{"compound": "SnSi3", "space_group": "P1", "method": "BEEF-vdW", "strong optical absorption onset E_onset at 10 μm⁻¹ [eV]": 1.416, "reflectivity R(λ = 589 nm) [%]": 59.18, "index of refraction at 589 nm": 6.128, "extinction coefficient κ (λ = 589 nm)": 3.040, "index of refraction at 193 nm": 0.720, "extinction coefficient κ (λ = 193 nm)": 2.539}
{"compound": "Cs2LiSb", "space_group": "Cmcm", "method": "HSE06", "strong optical absorption onset E_onset at 10 μm⁻¹ [eV]": 2.171, "reflectivity R(λ = 589 nm) [%]": 29.75, "index of refraction at 589 nm": 3.361, "extinction coefficient κ (λ = 589 nm)": 0.343, "index of refraction at 193 nm": 1.068, "extinction coefficient κ (λ = 193 nm)": 0.967}
{"compound": "AlRbS2", "space_group": "C2/c, no. 15", "method": "WC", "strong optical absorption onset E_onset at 10 μm⁻¹ [eV]": 4.358, "reflectivity R(λ = 589 nm) [%]": 12.26, "index of refraction at 589 nm": 2.077, "extinction coefficient κ (λ = 589 nm)": 0.000, "index of refraction at 193 nm": 2.457, "extinction coefficient κ (λ = 193 nm)": 1.451}
{"compound": "Sn4Ir4Ti4LiNa3", "space_group": "P-43m, no. 215", "method": "SCAN+rVV10", "strong optical absorption onset E_onset at 10 μm⁻¹ [eV]": 1.698, "reflectivity R(λ = 589 nm) [%]": 57.47, "index of refraction at 589 nm": 6.017, "extinction coefficient κ (λ = 589 nm)": 2.712, "index of refraction at 193 nm": 1.884, "extinction coefficient κ (λ = 193 nm)": 2.299}
{"compound": "SiSTe", "space_group": "P21/c", "method": "r²SCAN+D3(BJ)", "strong optical absorption onset E_onset at 10 μm⁻¹ [eV]": 2.702, "reflectivity R(λ = 589 nm) [%]": 23.01, "index of refraction at 589 nm": 2.844, "extinction coefficient κ (λ = 589 nm)": 0.001, "index of refraction at 193 nm": 2.231, "extinction coefficient κ (λ = 193 nm)": 1.771}
{"compound": "SnBa4Te3S12", "space_group": "Pm, no. 6", "method": "HSE06", "strong optical absorption onset E_onset at 10 μm⁻¹ [eV]": 2.526}
{"compound": "Ta2FeInO8", "space_group": "Cm, no. 8", "method": "HSE06", "strong optical absorption onset E_onset at 10 μm⁻¹ [eV]": 4.508, "reflectivity R(λ = 589 nm) [%]": 11.14, "index of refraction at 589 nm": 2.002, "extinction coefficient κ (λ = 589 nm)": 0.000, "index of refraction at 193 nm": 2.203, "extinction coefficient κ (λ = 193 nm)": 0.391}
{"compound": "calcium hydride fluoride", "space_group": "F-43m, no. 216", "method": "PBEsol", "strong optical absorption onset E_onset at 10 μm⁻¹ [eV]": 4.940, "reflectivity R(λ = 589 nm) [%]": 7.833, "index of refraction at 589 nm": 1.777, "extinction coefficient κ (λ = 589 nm)": 0.000, "index of refraction at 193 nm": 2.123, "extinction coefficient κ (λ = 193 nm)": 0.480}
{"compound": "LuTaO4", "space_group": "I41/a", "method": "r2SCAN", "strong optical absorption onset E_onset at 10 μm⁻¹ [eV]": 5.225, "reflectivity R(λ = 589 nm) [%]": 13.98, "index of refraction at 589 nm": 2.194, "extinction coefficient κ (λ = 589 nm)": 0.000, "index of refraction at 193 nm": 2.377, "extinction coefficient κ (λ = 193 nm)": 0.815}
{"compound": "orthorhombic-II hafnium oxide", "method": "r²SCANh", "strong optical absorption onset E_onset at 10 μm⁻¹ [eV]": 6.472, "reflectivity R(λ = 589 nm) [%]": 14.58, "index of refraction at 589 nm": 2.236, "extinction coefficient κ (λ = 589 nm)": 0.000, "index of refraction at 193 nm": 2.912, "extinction coefficient κ (λ = 193 nm)": 0.136, "experimental value": "HfO2 (phase not stated): refractive index = 1.95 (infrared)"}
{"compound": "TlHg2CsTe3Se", "space_group": "P1, no. 1", "method": "CAM-B3LYP", "strong optical absorption onset E_onset at 10 μm⁻¹ [eV]": 4.501, "reflectivity R(λ = 589 nm) [%]": 15.54, "index of refraction at 589 nm": 2.302, "extinction coefficient κ (λ = 589 nm)": 0.000, "index of refraction at 193 nm": 2.436, "extinction coefficient κ (λ = 193 nm)": 1.436}
{"compound": "SnSr2Ba2S5", "space_group": "Cm, no. 8", "method": "HSE06", "strong optical absorption onset E_onset at 10 μm⁻¹ [eV]": 2.208, "index of refraction at 589 nm": 3.103, "index of refraction at 193 nm": 2.087, "extinction coefficient κ (λ = 193 nm)": 1.190}
{"compound": "InMg2NaSe4", "space_group": "Ama2, no. 40", "method": "r2SCAN", "strong optical absorption onset E_onset at 10 μm⁻¹ [eV]": 3.158, "reflectivity R(λ = 589 nm) [%]": 17.15, "index of refraction at 589 nm": 2.408, "extinction coefficient κ (λ = 589 nm)": 0.102, "index of refraction at 193 nm": 2.234, "extinction coefficient κ (λ = 193 nm)": 1.619}
{"compound": "GaAlMgGeN4", "space_group": "Ima2, no. 46", "method": "PBEsol", "strong optical absorption onset E_onset at 10 μm⁻¹ [eV]": 3.601, "reflectivity R(λ = 589 nm) [%]": 18.08, "index of refraction at 589 nm": 2.474, "extinction coefficient κ (λ = 589 nm)": 0.110, "index of refraction at 193 nm": 2.817, "extinction coefficient κ (λ = 193 nm)": 1.377}
{"compound": "2H-aluminum nitride", "method": "PBE0", "strong optical absorption onset E_onset at 10 μm⁻¹ [eV]": 7.308, "reflectivity R(λ = 589 nm) [%]": 10.46, "index of refraction at 589 nm": 1.956, "extinction coefficient κ (λ = 589 nm)": 0.000, "index of refraction at 193 nm": 2.386, "extinction coefficient κ (λ = 193 nm)": 0.019, "experimental value": "refractive index = 2.15 (at 413.3 nm)"}
{"compound": "Si2AsNO", "space_group": "P21, no. 4", "method": "B3LYP", "strong optical absorption onset E_onset at 10 μm⁻¹ [eV]": 4.317, "reflectivity R(λ = 589 nm) [%]": 16.44, "index of refraction at 589 nm": 2.364, "extinction coefficient κ (λ = 589 nm)": 0.000, "index of refraction at 193 nm": 2.530, "extinction coefficient κ (λ = 193 nm)": 1.451}
{"compound": "In6OsFe", "space_group": "Pmn21, no. 31", "method": "r2SCAN", "strong optical absorption onset E_onset at 10 μm⁻¹ [eV]": 0.897, "reflectivity R(λ = 589 nm) [%]": 48.51, "index of refraction at 589 nm": 4.849, "extinction coefficient κ (λ = 589 nm)": 1.858, "index of refraction at 193 nm": 0.856, "extinction coefficient κ (λ = 193 nm)": 2.479}
{"compound": "Na2LiBiO4", "space_group": "Fmmm", "method": "mBJ", "strong optical absorption onset E_onset at 10 μm⁻¹ [eV]": 3.059, "reflectivity R(λ = 589 nm) [%]": 11.22, "index of refraction at 589 nm": 2.008, "extinction coefficient κ (λ = 589 nm)": 0.000, "index of refraction at 193 nm": 1.660, "extinction coefficient κ (λ = 193 nm)": 0.870}
{"compound": "tin sesquioxide", "space_group": "R-3, no. 148", "method": "HSE06", "strong optical absorption onset E_onset at 10 μm⁻¹ [eV]": 3.717, "reflectivity R(λ = 589 nm) [%]": 13.52, "index of refraction at 589 nm": 2.163, "extinction coefficient κ (λ = 589 nm)": 0.000, "index of refraction at 193 nm": 1.775, "extinction coefficient κ (λ = 193 nm)": 0.810}
{"compound": "Li4SiGeS6", "space_group": "Cm, no. 8", "method": "N12", "strong optical absorption onset E_onset at 10 μm⁻¹ [eV]": 4.008, "reflectivity R(λ = 589 nm) [%]": 16.59, "index of refraction at 589 nm": 2.373, "extinction coefficient κ (λ = 589 nm)": 0.056, "index of refraction at 193 nm": 2.339, "extinction coefficient κ (λ = 193 nm)": 1.163}
{"compound": "Na6S2O9", "space_group": "I4/mmm, no. 139", "method": "mTASK", "strong optical absorption onset E_onset at 10 μm⁻¹ [eV]": 8.497, "reflectivity R(λ = 589 nm) [%]": 2.722, "index of refraction at 589 nm": 1.395, "extinction coefficient κ (λ = 589 nm)": 0.000, "index of refraction at 193 nm": 1.487, "extinction coefficient κ (λ = 193 nm)": 0.001}
{"compound": "BiLaO2I2", "space_group": "P4mm, no. 99", "method": "r²SCAN+rVV10", "strong optical absorption onset E_onset at 10 μm⁻¹ [eV]": 3.393, "reflectivity R(λ = 589 nm) [%]": 20.52, "index of refraction at 589 nm": 2.656, "extinction coefficient κ (λ = 589 nm)": 0.000, "index of refraction at 193 nm": 1.689, "extinction coefficient κ (λ = 193 nm)": 1.460}
{"compound": "Bi2CaLi4", "space_group": "C2/m, no. 12", "method": "EV93", "strong optical absorption onset E_onset at 10 μm⁻¹ [eV]": 1.680, "reflectivity R(λ = 589 nm) [%]": 49.53, "index of refraction at 589 nm": 4.782, "extinction coefficient κ (λ = 589 nm)": 2.115, "index of refraction at 193 nm": 0.790, "extinction coefficient κ (λ = 193 nm)": 1.730}
{"compound": "Ag2Sc2Sr2Te3Se3", "space_group": "Amm2, no. 38", "method": "r2SCAN", "strong optical absorption onset E_onset at 10 μm⁻¹ [eV]": 2.012, "reflectivity R(λ = 589 nm) [%]": 33.78, "index of refraction at 589 nm": 3.654, "extinction coefficient κ (λ = 589 nm)": 0.643, "index of refraction at 193 nm": 1.791, "extinction coefficient κ (λ = 193 nm)": 1.809}
{"compound": "AlKSe2", "space_group": "C2/c, no. 15", "method": "MN12-SX", "strong optical absorption onset E_onset at 10 μm⁻¹ [eV]": 4.350, "reflectivity R(λ = 589 nm) [%]": 13.20, "index of refraction at 589 nm": 2.141, "extinction coefficient κ (λ = 589 nm)": 0.000, "index of refraction at 193 nm": 2.571, "extinction coefficient κ (λ = 193 nm)": 1.624}
{"compound": "Li5AgV2S6Se2", "space_group": "Cm", "method": "r2SCAN", "strong optical absorption onset E_onset at 10 μm⁻¹ [eV]": 2.493, "reflectivity R(λ = 589 nm) [%]": 20.82, "index of refraction at 589 nm": 2.629, "extinction coefficient κ (λ = 589 nm)": 0.333, "index of refraction at 193 nm": 1.498, "extinction coefficient κ (λ = 193 nm)": 0.339}
{"compound": "SnGeO3", "space_group": "R-3, no. 148", "method": "LDA", "strong optical absorption onset E_onset at 10 μm⁻¹ [eV]": 2.953, "reflectivity R(λ = 589 nm) [%]": 17.19, "index of refraction at 589 nm": 2.417, "extinction coefficient κ (λ = 589 nm)": 0.000, "index of refraction at 193 nm": 2.068, "extinction coefficient κ (λ = 193 nm)": 0.805}
{"compound": "chalcopyrite CuGaTe2", "space_group": "I-42d", "method": "r2SCAN", "strong optical absorption onset E_onset at 10 μm⁻¹ [eV]": 1.540, "reflectivity R(λ = 589 nm) [%]": 34.62, "index of refraction at 589 nm": 3.160, "extinction coefficient κ (λ = 589 nm)": 1.425, "index of refraction at 193 nm": 1.622, "extinction coefficient κ (λ = 193 nm)": 2.347, "experimental value": "refractive index = 3.3 (chalcopyrite)"}
{"compound": "GaAgMg2Se2S2", "space_group": "Fmm2, no. 42", "method": "r²SCAN+rVV10", "strong optical absorption onset E_onset at 10 μm⁻¹ [eV]": 3.281, "reflectivity R(λ = 589 nm) [%]": 18.83, "index of refraction at 589 nm": 2.533, "extinction coefficient κ (λ = 589 nm)": 0.000, "index of refraction at 193 nm": 2.557, "extinction coefficient κ (λ = 193 nm)": 1.512}
{"compound": "AgZnGaS3", "space_group": "P1", "method": "PBEsol", "remark": "doubtful: it relaxed to a cell whose proportions differ from the given one's by over 8%", "strong optical absorption onset E_onset at 10 μm⁻¹ [eV]": 2.653, "reflectivity R(λ = 589 nm) [%]": 24.38, "index of refraction at 589 nm": 2.931, "extinction coefficient κ (λ = 589 nm)": 0.226, "index of refraction at 193 nm": 2.488, "extinction coefficient κ (λ = 193 nm)": 1.865}
{"compound": "c-boron phosphide", "method": "GW (G0W0 from HSE06)", "strong optical absorption onset E_onset at 10 μm⁻¹ [eV]": 4.475, "reflectivity R(λ = 589 nm) [%]": 24.11, "index of refraction at 589 nm": 2.930, "extinction coefficient κ (λ = 589 nm)": 0.000, "index of refraction at 193 nm": 4.659, "extinction coefficient κ (λ = 193 nm)": 1.240, "experimental value": "refractive index = 3 (at 632.8 nm, 298 K, Brewster angle)"}
{"compound": "HfCu2S3", "space_group": "P21/m, no. 11", "method": "PBEsol", "strong optical absorption onset E_onset at 10 μm⁻¹ [eV]": 1.810, "reflectivity R(λ = 589 nm) [%]": 38.94, "index of refraction at 589 nm": 3.951, "extinction coefficient κ (λ = 589 nm)": 1.171, "index of refraction at 193 nm": 2.158, "extinction coefficient κ (λ = 193 nm)": 1.605}